With r2SCAN on r2SCAN+rVV10 geometries, we obtain for a surface Zr atom (bonded to 6 O, and to Br of the adsorbate; 1.3 Å below the adsorbate-free surface's top heavy atom; one of 3 alike) beside reacted SiBr4 (split into Br3Si (on O and Zr) and Br (on Zr)) on pristine (-111) facet of m-ZrO2 (at a coverage of 0.75/nm²) (remark: other products may be lower) an atoms-in-molecules (AIM) charge on Zr in the ground state of 2.61 e, a q_Bader(Zr) with the core hole (hole charge included) of 2.62 e and a range (max − min) of Zr 3d5/2 shifts over like atoms in the initial-state approximation of 0.44 eV. Calculations on SiH3(NiPr2) on GaN(0001) with 75% of top Ga sites capped by NH2 and 25% by NH3 (molecular adsorption, coverage 0.95 nm⁻²) with ωB97M-V//r2SCAN+rVV10 (remark: not checked against measurements; the slab has an unscreened polarization field) yield an energy of adsorption, negative when adsorption is favorable of -0.61 eV. With r2SCAN+rVV10, we obtain for an Ir monomer on Ag(110) (remark: the adatom is metastable, as it's lower once it enters or rearranges the surface; functionals disagree on its spin) a closest Ag separation at the energetically most favourable adsorption site of 2.61 angstrom, a Δz from the clean surface's topmost atom, at the most stable binding site of 1.08 angstrom, a Bader charge q in the most favorable site of -0.38 e and a magnitude of the adatom's Hirshfeld magnetic moment (spin only) at the lowest-energy site of 1.05 μ_B. With PBEsol on rescaled r2SCAN geometries, we obtain for S trapped at a vacancy of Ru in Ru2Al3 [I4/mmm] (S next to 4 Ru and 5 Al, one Al atom moved from its own site to a site of Ru, including the vacancy's formation, S taken from H2S with release of H2, removed Ru referred to the pure element) (remark: not checked against measurements) an energy of solution ΔE_sol (ZPE not included) of 1.21 eV and an E_sol incl. r2SCAN ZPE of 1.14 eV. With r2SCAN, we obtain for an In atom (bonded to 4 O; to 5 O without the defect; 2.87 Å from the defect) at an O vacancy (charge +2; the missing O was bonded to 2 In and 2 Ga; nearest metals Ga at 2.4 Å, In at 2.5 Å, Ga at 2.6 Å, In at 2.9 Å and In at 3.6 Å) in amorphous In-Ga-Zn oxide (In:Ga:Zn = 2:3:1) (remark: such values missed their lab check, which had only other elements; a learned potential made the glass) a ¹¹⁵In quadrupolar coupling constant C_Q of 309 MHz and an asymmetry η_Q of the quadrupole coupling tensor of 0.61. Calculations on a parallel bilayer of MgBr2 on SnSe2 in AbC AbC stacking (sites lettered from the bottom, anions in capitals, strained to a common lattice) with rev-vdW-DF2 (remark: not checked against measurements) yield a VB edge position relative to E_vac on the upper side of -6.004 eV and a conduction band edge E_c relative to the vacuum level on the upper side of -5.291 eV. With rev-vdW-DF2 on r2SCAN+rVV10 geometries, we obtain for the reaction Ge-Ge + H2O → Ge-OH + H-Ge of one molecule with one Ge-Ge bond in a-GeSe (one 2.59 Å Ge–Ge bond selected for low transition-state and low product energies, attacked Ge with 2 Se and 1 Ge neighbours, leaving Ge with 3 Se and 1 Ge neighbours at 107°, 116° and 122° to the bond) (remark: not checked against measurements; a learned potential made the glass) an encounter complex energy relative to the infinitely separated molecule and glass of 0.04 eV. With PBEsol on HSE06 geometries, we obtain for a Ca substitutional on Y neighboring a Zr substitutional on Y (CaY–ZrY) in cubic Y2O3 [Ia-3, #206] (charge +1, spin 1/2, on the Y site with 6 O at a mean 2.28 Å and the Y site with 6 O at a mean 2.28 Å, about C1 symmetry, nucleus: Zr with 6 O at 2.07 to 2.22 Å, part of the defect, 5.59 Å from the atom with the most spin) (remark: the isotropic part lacks core polarization) an anisotropic component (A∥ − A_iso)/2 of the ⁹¹Zr hyperfine tensor of -0.03 MHz. With HSE06, we obtain for a Bi substitutional on Se (BiSe) in cristobalite-like GeSe2 [I-42d, #122] (remark: spin-orbit coupling matters here, and is left out; the host's gap may be too narrow; not checked against measurements) an ε(+/0) − E_v of 1.08 eV, an E_c − ε(+/0) of 1.37 eV, an ε(0/-) − E_v of 1.77 eV and an E_c − ε(0/-) of 0.67 eV. With harmonic transition-state theory on RPBE//rev-vdW-DF2, we obtain for H2O* dissociation to OH* + H* on O/Ir(211) with 9.1 O atoms/nm² (1.09 nm² of surface per periodic cell) (remark: the layer rearranges into a lower form than its reference; the layer rearranges into a higher form than its reference, and a lower one may exist; the layer has a lower arrangement that the search missed; the search may have missed a lower arrangement of the layer) a log10 of the reverse rate constant in s⁻¹ at 300 °C, per site at unit coverages of 7.9. Calculations on HCHO* dissociation to HCO* + H* on F/Rh(111) with 11.9 F atoms/nm² (1.01 nm² of surface per periodic cell) with rev-vdW-DF2 (remark: this method missed its lab check on clean surfaces' barriers; the barrier may be too high, as the path starts above the reactants' lowest state; any barrier to entering the layer is left out; only an estimate, as no saddle converged) yield an E_TS relative to the gas-phase reactant of 0.17 eV. Calculations on an O atom (bonded to 2 Ga and 1 Zn; 2.62 Å from the defect) at an O vacancy with one H 3.5 Å away (charge -1; as H on metal; the missing O was bonded to 1 Ga and 3 Zn; the metals nearest to the vacant site are Zn at 1.5 Å, Ga at 1.7 Å, Zn at 2.0 Å, In at 3.3 Å and Ga at 3.5 Å) in a-In–Ga–Zn–O with cation ratio In:Ga:Zn = 3:2:1 with LAK on r2SCAN geometries (remark: such values missed their lab check; a learned potential made the glass; metals trap two of the electrons, and in HSE06 such forms are almost never as stable as charge +1) yield a ¹⁷O quadrupole coupling C_Q (eQV_zz/h) of 4.33 MHz. Calculations on a P substitutional on Si neighboring a missing Zr atom (PSi–VZr) in tetragonal ZrSiO4 [I4_1/amd, #141] (charge 0, spin 1/2, about C1 symmetry, nucleus: Zr with 8 O at 1.97 to 2.38 Å, 2.38 Å from the atom with the most spin) with PBEsol on HSE06 geometries (remark: this charge is never the stable one; the isotropic part lacks core polarization) yield an anisotropic component (A∥ − A_iso)/2 of the ⁹¹Zr hyperfine tensor of 0.43 MHz. Calculations on Co(EtCp)2 → O2 thermal ALD of Co on Co(0001) (doses: 10 Pa for 2 s then 100 Pa for 10 s, with 5 s purges) with a mean-field microkinetic model on rev-vdW-DF2 (worse than guessing on published processes) (remark: this model missed its lab check; the growth of metal is probably false, as such processes give oxides; may miss an oxide, with no Hubbard U; the model has no sink for the precursor's carbon, so any that stays limits growth; saturation is unsure, as dense layers rebuild the surface; no growth of Co, with solid Co3O4 favoured; that may be false, as this functional puts deposition too far uphill) yield a net growth per cycle of cobalt at a deposition temperature of 100 °C of 0.00 atoms/nm² and a net growth per cycle of cobalt at a deposition temperature of 200 °C of 0.00 atoms/nm². Calculations on Sn hopping between interstitial positions in hexagonal MoP [P-6m2, #187] with r2SCAN yield a Bader charge of Sn in the lowest-energy configuration of 0.17 e, a μ(Sn) in the lowest-energy state of 0 μ_B, a relaxation volume Ω_rel of the lowest-energy state of 27.5 Å³, a shortest Sn-P distance in the lowest-energy state of 2.56 angstrom and a shortest Sn-Mo distance in the lowest-energy state of 2.58 angstrom. Calculations on a C atom (in C13H17HfO; bonded to H, 2 C and Hf; C-C 1.45 to 1.46 Å, C-Hf 2.49 Å) of the adsorbed product of the step O-H* + Hf(MeCp)2Me(OMe) → O-Hf(MeCp)2(OMe)* + CH4 on α-Al2O3 (0001) (hydroxylated, bridging OH: 15.3 nm⁻²) (at a coverage of 0.73/nm²) with r2SCAN ΔSCF on r2SCAN+rVV10 geometries (remark: not checked against measurements; the product may have lower forms) yield a core-level C 1s binding-energy shift (relative to C bonded to H, 2 C and Hf in gaseous Hf(MeCp)2Me(OMe), a mean over 4 such atoms) of -2.81 eV, an initial-state part of the C 1s shift (relative to C bonded to H, 2 C and Hf in gaseous Hf(MeCp)2Me(OMe), a mean over 4 such atoms) of -1.97 eV and a final-state (screening) part of the C 1s shift (relative to C bonded to H, 2 C and Hf in gaseous Hf(MeCp)2Me(OMe), a mean over 4 such atoms) of -0.84 eV. With r2SCAN+rVV10, we obtain for the reaction Ge-S + HCl → Ge-Cl + H-S of one molecule with one Ge-S bond in a-GeS2 (single typical site, bond length 2.22 Å, target Ge coordination: 4 S, leaving S coordination: 2 Ge, bond angle at S: 106°, molecule alongside but not yet reacted) (remark: a learned potential made the glass) a Bader charge on Ge at the site of attack of 1.40 e, a Bader charge of the leaving sulfur of -0.68 e, a Bader charge of the molecule-derived Cl of -0.41 e and a net Bader charge on the transferring H of 0.33 e. Calculations on the oxidative addition reaction Ni(PF3)3 + CH3CH2I → Ni(C2H5)I(PF3)3 in the gas phase with PBE0-D3(BJ)//ωB97X-D3(BJ) (remark: the same calculation in ωB97M-V missed its lab check on activation energies; backside and radical paths weren't searched) yield an enthalpy barrier at 298 K with respect to the free reactants on the singlet potential energy surface of 47.3 kJ mol⁻¹. Calculations on an orthorhombic (Pca2_1) Hf0.5Zr0.5O2(001) ferroelectric capacitor with Ti-terminated TiN(111) electrodes at zero bias (8 cation planes thick, ordered alloy, at +1% biaxial strain, rock-salt TiN strained to fit the film, abrupt single-domain model, polarization counted from cubic fluorite) with TASK on r2SCAN+rVV10 geometries (remark: the same calculation in HSE06 missed its lab check) yield an n-type Schottky barrier with polarisation pointing away from the interface of 1.02 eV, an electron Schottky barrier height with polarization pointing toward the interface of 0.80 eV, a hole SBH at the interface on the tail side of the polarization vector of 4.33 eV and a hole Schottky barrier height with polarization pointing toward the interface of 4.54 eV. Calculations on the ligand transfer O* + SF4 → O-SF3* + F*, which hands F to a top Ni atom (originally bonded to 5 O) on clean NiO(100) (simulation cell with a 1.38 nm² cross-section parallel to the surface) with rev-vdW-DF2//r2SCAN+rVV10 (remark: not checked against measurements; a lower path may exist) yield a reaction barrier with respect to the adsorbed reactant of 0.40 eV, an apparent activation barrier relative to the separated reactants of -0.40 eV, a reverse activation barrier, E_a,rev of 0.37 eV and an overall activation energy, taken as the largest climb from any state to a later one of 0.40 eV. Calculations on substitutional Pt neighboring substitutional Se (PtSi–SeSi) in diamond cubic Si (charge +1, spin 1/2, about C1 symmetry, nucleus: Si with 4 Si at 2.35 to 2.36 Å, 3.87 Å from the atom with the most spin) with PBEsol on HSE06 geometries (remark: sensitive to the k-mesh) yield a Voronoi atomic spin population ρ of 0.026 electrons. Calculations on W migration by the vacancy mechanism in TaB2 [P6/mmm] (on Ta's site, paired with a vacancy of Ta) with optB86b-vdW on r2SCAN geometries (remark: not checked against measurements) yield a solute–vacancy binding enthalpy at 0 K (positive when the pair is bound) of 0.14 eV. With HSE06, we obtain for Al on Hf's site next to N on O's site in HfO2 [Pca21] (charge -1, spin 1/2, on the O site with 3 Hf at a mean 2.10 Å, about C1 symmetry, nucleus: O with 4 Hf at 2.12 to 2.27 Å, 2.91 Å from the atom with the most spin) (remark: the electron may be partly the host's own) an atomic p spin population ρ_p (PAW sphere) of 0.014 electrons. Calculations on a Ca substitutional on Al neighboring a Si substitutional on Al (CaAl–SiAl) in wurtzite AlN [P6_3mc, #186] (charge +1, spin 1/2, about C1 symmetry, nucleus: Al with 4 N at 1.86 to 1.94 Å, 1.94 Å from the atom with the most spin) with DD-PBE0 on HSE06 geometries (remark: the isotropic part lacks core polarization) yield an isotropic hyperfine parameter a for ²⁷Al of -21.4 MHz and an axial part b of the aluminum-27 hyperfine interaction (A∥ = A_iso + 2b) of 0.95 MHz.